1. beta-Ga2O3 (C2/m), Ca on Ga's site next to F on O's site, in its lowest form at each charge: HSEsol (remark: the supercell may bias an open shell's anisotropy; not checked against measurements) rate of change of the formation energy with equibiaxial tensile strain in (001), charge +1, Fermi level at the top of the valence band -201 meV/%, ∂E_form/∂ε for [100] uniaxial loading with free lateral relaxation, tensile strain positive, charge +1, Fermi energy at the VBM -34 meV/%
2. HCOOH adsorbed on Ir(111) precovered with 1.9 (EtCp) per nm², 1.61 nm² cell: optB88-vdW//rev-vdW-DF2 (remark: the same calculation in rev-vdW-DF2 missed its lab check on clean surfaces; the clean surface's cell may differ in width; it binds differently on the clean surface) coverage-induced change in adsorption energy from the clean surface (positive if weaker) 0.05 eV
3. MoC (P-6m2, hexagonal), vacancy-assisted nickel migration, on the C sublattice, in a pair with one C vacancy: DFT (r2SCAN) QTAIM (Bader) net atomic charge of Ni at the saddle point -0.55 e, magnetic moment of Ni at the transition state 0 Bohr magnetons, saddle-point relaxation volume 9.6 Å^3, minimum Ni-Mo distance at the transition state 2.28 Å, minimum Ni-C distance at the transition state 2.84 Å
4. TiN(111) with a complete NH monolayer at the would-be N positions, F atom (in F5W; bonded to W) of the adsorbed product of the step N-H* + WF6 → N-WF5* + HF, θ = 1.08 nm⁻²: r2SCAN+rVV10 (remark: an idealized termination; the product may have lower forms) bond length d(F-W) 1.92 Å, height above the topmost non-hydrogen atom of the adsorbate-free surface 4.1 Å
5. the reaction CH2CCH* → CH2CC* + H* on Al/Cu-terminated η2-CuAl(001) (axes b < c < a): harmonic transition-state theory on r2SCAN+rVV10//rev-vdW-DF2 (remark: the same calculation in rev-vdW-DF2 missed its lab check on barriers) log10 of the forward rate constant in s⁻¹ at 200 °C 0.7, log10 of the forward rate constant in s⁻¹ at 300 °C 2.9, log10 of the forward rate constant in s⁻¹ at 400 °C 4.5, log10 kb (s⁻¹ per site, unit coverages) at 300 °C 7.4
6. W(110) surface, no adsorbates or surface termination groups, reaction MoO2Cl2 → MoOCl2* + O* (dissociative adsorption), lateral cell area of 1.13 nm²: RPBE//r2SCAN+rVV10 (remark: not checked against measurements) energy of adsorption before reaction, with negative values for bound states -2.73 eV
7. HfB2 (P6/mmm, hexagonal), interstitial platinum atom (Pt_i): DFT (r2SCAN) (remark: not checked against measurements; may not be converged with the cell's size; it pushes an atom of B off its site) heat of solution of Pt from bulk platinum 8.11 eV
8. h-BN (P63/mmc), Mg on B's site next to N on B's site, at the measured lattice, charge 0, spin 1/2, about C1 symmetry, nucleus: N with 3 B at 1.43 to 1.44 Å, 2.87 Å from the atom with the most spin: r2SCAN on HSE06 geometries ¹⁴N nuclear quadrupole coupling constant -0.33 MHz, ∫(ρ↑ − ρ↓) dV over the atom's Voronoi cell 0.033 electrons
9. hydroxylated α-cristobalite SiO2(101) (single silanols, 4.9 OH/nm²), those unreacted O-H bonds that were held in place (3 per cell) around the step O-H* + HfI4 → O-HfI3* + HI, A_cell = 1.6 nm²: finite-field PBEsol (remark: not checked against measurements; the product may have lower forms; each bond is taken as a local mode) integrated molar absorption coefficient summed over their IR stretching bands (after the step, field normal to the surface) 32 km/mol
10. gaseous Ti(NMe2)3, name: tris(dimethylamido)titanium: binary-encounter-Bethe (BEB) theory on Hartree-Fock orbitals with an ωB97M-V threshold (remark: not checked against measurements) electron-impact TICS at 8 eV 0.224 Å², electron-impact TICS at 10 eV 0.814 Å², electron-impact TICS at 12 eV 1.86 Å²
11. GaN(10-10) clean surface, reaction N2H4(g) → NH2* + NH2* (dissociative adsorption; NH2 goes to the Ga atom and NH2 to the N atom) at two top atoms that face each other across a trough (bare Ga and bare N), lateral cell area of 1.32 nm²: RPBE//r2SCAN+rVV10 (remark: not checked against measurements) energy of adsorption before reaction, with negative values for bound states -1.23 eV, overall reaction energy, from the separated reactants to the product -0.87 eV
12. gas-phase ligand exchange between WO2Cl2 and BBr3 to form WO2BrCl and BBr2Cl: transition-state theory with Eckart tunneling on CCSD(T)//ωB97X-D3(BJ) (remark: not checked against measurements; its basis overbinds saddles with such heavy atoms, so the barrier is probably too low) log₁₀[k∞(100 °C)/(cm³ molec⁻¹ s⁻¹)] -19.2, log₁₀[k∞(200 °C)/(cm³ molec⁻¹ s⁻¹)] -18.4, log₁₀[k∞(300 °C)/(cm³ molec⁻¹ s⁻¹)] -17.9, log₁₀[k∞(400 °C)/(cm³ molec⁻¹ s⁻¹)] -17.5
13. non-crystalline Ga-Zn oxide of metal composition Ga:Zn = 1:5, O atom (bonded to 1 Ga and 2 Zn; 3.88 Å from the defect) at interstitial H (charge +1; as a hydroxyl; nearest metals Zn at 2.4 Å, Zn at 2.4 Å, Zn at 2.5 Å, Zn at 2.5 Å and Zn at 2.7 Å): HSE06 on r2SCAN geometries (remark: such values missed their lab check; a learned potential made the glass) ¹⁷O QCC (C_Q) 6.01 MHz
14. reaction Ti(C6H6)2(g) + 2 SiH4(g) → TiSi2(s) + C6H6(g) + 3 C2H4(g) + H2(g): CCSD(T) with measured sublimation enthalpies and rev-vdW-DF2's formation energy of the solid reaction enthalpy ΔH at T = 298 K -1.36 eV
15. monoclinic ZrO2 (P2_1/c, monoclinic), palladium-for-zirconium substitution (Pd_Zr), charge -3, spin 1/2, about C1 symmetry, nucleus: O with 2 Zr at 1.96 to 2.05 Å and 1 Pd at 2.16 Å, 2.16 Å from the atom with the most spin: hybrid DFT (HSE06) p-projected spin magnetization within the atom's PAW sphere 0.034 electrons
16. InGaZnO4 (P2/m, monoclinic), lithium-for-zinc substitution neighboring a nitrogen-for-oxygen substitution (Li_Zn–N_O), cation-ordered model, O sublattice site surrounded by 2 Ga + 2 Zn at 2.03 Å on average, spin moment 2 μB at charge +2 and 1 μB at charge +1, higher-energy local minimum at charge +2: HSE06 + one-dimensional multiphonon theory (remark: one charge is never the lowest (negative U); depends on where the coupling is taken; such values missed their lab check badly, and real capture can be far faster) electron capture cross section by direct multiphonon emission at 300 K for the defect in charge state +2 1.2e-14 cm², electron capture cross section by direct multiphonon emission at 150 K for the defect in charge state +2 1.1e-14 cm², electron capture cross section by direct multiphonon emission at 450 K for the defect in charge state +2 1.2e-14 cm², electron trapping coefficient at 300 K via direct multiphonon emission, trap charge state +2 prior to capture 2.7e-07 cm³/s, Ea of the electron capture cross section around 300 K, defect initially in charge state +2 0.00 eV